SmZn₅ in F4̄3m was studied in r2SCAN+rVV10, where its mass per unit volume equals 7.72 g/cm3, its formation energy with respect to competing phases equals 222 meV/atom and its DOS(E_F) equals 0.30 per eV per atom.
Within PBE, VO2 in C2/m is found to have a mass per unit volume of 2.68 g/cm3, a formation energy with respect to competing phases of 5 meV/atom and an E_coh per atom of 6.24 eV atom⁻¹. In experiments on VO2 (P21/c), the cohesive energy is 5.96 eV per atom (heats of formation). In experiments on VO2 (monoclinic, P21/c), the density is 4.65 g/cm³ (X-ray density).
Within r2SCAN+D4, S2F2 in C2 is found to have a mass per unit volume of 2.05 g/cm3 and a formation energy with respect to competing phases of 172 meV/atom.
Within r2SCAN+rVV10, BiCuSe2 in P3m1 is found to have a mass per unit volume of 7.41 g/cm3, a formation energy with respect to competing phases of 26 meV/atom and an E_coh per atom of 3.33 eV atom⁻¹.
Within r2SCAN+rVV10, CsICl₂ in R3̄m is found to have a mass per unit volume of 4.01 g/cm3, a formation energy with respect to competing phases of -52 meV/atom and an E_coh per atom of 2.60 eV atom⁻¹. As measured, it has a density of 3.86 g/cm³.
Within PBE, Na₃YCl₆ in R3̄ is found to have a mass per unit volume of 2.19 g/cm3, a formation energy with respect to competing phases of -8 meV/atom and an E_coh per atom of 3.66 eV atom⁻¹.
Within r2SCAN, YPdAs in P6₃/mmc is found to have a mass per unit volume of 7.47 g/cm3, an E_coh per atom of 4.99 eV atom⁻¹ and a DOS(E_F) of 0.235 per eV per atom.
Ba₂AgWO₆ in I4/m was studied in r2SCAN, where its mass per unit volume equals 7.55 g/cm3 and its E_coh per atom equals 5.55 eV atom⁻¹.
Within PBE, RbRhS₂ in R3̄m is found to have a mass per unit volume of 4.89 g/cm3, a formation energy with respect to competing phases of -31 meV/atom and an E_coh per atom of 3.89 eV atom⁻¹.
Within r2SCAN+U, BaMnFe3O7 in P21 is found to have a mass per unit volume of 4.90 g/cm3 and a formation energy with respect to competing phases of 11 meV/atom.
Sr₂Pd₃O₈ in R3̄m was studied in PBE, where its mass per unit volume equals 5.53 g/cm3 and its E_coh per atom equals 4.26 eV atom⁻¹.
Hf₂SnO₆ in P2/c was studied in r2SCAN, where its mass per unit volume equals 9.24 g/cm3 and its E_coh per atom equals 6.78 eV atom⁻¹.
RbFe₂Cl₆ in Fm3̄m was studied in r2SCAN+U+rVV10, where its mass per unit volume equals 2.98 g/cm3 and its formation energy with respect to competing phases equals 98 meV/atom.
BaLu2O4 in Pnma was studied in r2SCAN, where its mass per unit volume equals 8.82 g/cm3, its formation energy with respect to competing phases equals -1 meV/atom and its E_coh per atom equals 6.73 eV atom⁻¹.
Cs4AgBi in I41/amd was studied in PBE, where its mass per unit volume equals 3.58 g/cm3, its formation energy with respect to competing phases equals 21 meV/atom and its E_coh per atom equals 1.53 eV atom⁻¹.
Within PBE, MgTi₁₀H₈ in R3̄m is found to have a mass per unit volume of 4.17 g/cm3, a formation energy with respect to competing phases of 58 meV/atom, an E_coh per atom of 4.07 eV atom⁻¹ and a DOS(E_F) of 0.93 per eV per atom.
InCr2O4 in Fd-3m was studied in r2SCAN, where its mass per unit volume equals 5.74 g/cm3, its formation energy with respect to competing phases equals 146 meV/atom, its E_coh per atom equals 5.00 eV atom⁻¹ and its DOS(E_F) equals 0.17 per eV per atom.
Na₂LiNbO₄ in Pc was studied in r2SCAN, where its mass per unit volume equals 3.12 g/cm3, its formation energy with respect to competing phases equals 43 meV/atom and its E_coh per atom equals 5.15 eV atom⁻¹.
TlGaSn2Se6 in P1 was studied in r2SCAN, where its mass per unit volume equals 5.35 g/cm3, its formation energy with respect to competing phases equals 11 meV/atom and its E_coh per atom equals 3.18 eV atom⁻¹. Experiment gives TlGaSn2Se6 (trigonal, R3) a density of 5.6301 g/cm³ (X-ray density).
Within r2SCAN+rVV10, LuSI in Pmmn is found to have a mass per unit volume of 5.75 g/cm3, a formation energy with respect to competing phases of -18 meV/atom and an E_coh per atom of 5.04 eV atom⁻¹. As measured, LuSI (hexagonal) has a density of 5.7 g/cm³ (X-ray density).
Within r2SCAN+U, Mg₃CoO₄ in Pm3̄m is found to have a mass per unit volume of 4.33 g/cm3 and a formation energy with respect to competing phases of -2 meV/atom.
Zn₂GaSi₂As₅ in C2 was studied in r2SCAN, where its mass per unit volume equals 4.82 g/cm3, its formation energy with respect to competing phases equals 13 meV/atom and its E_coh per atom equals 3.25 eV atom⁻¹.
Within r2SCAN, KAgBi₂Se₄ in R3̄m is found to have a mass per unit volume of 6.62 g/cm3, a formation energy with respect to competing phases of 6 meV/atom and an E_coh per atom of 2.92 eV atom⁻¹.
Within r2SCAN+rVV10, Na2Li5F7 in P-1 is found to have a mass per unit volume of 2.64 g/cm3, a formation energy with respect to competing phases of 62 meV/atom and an E_coh per atom of 4.26 eV atom⁻¹.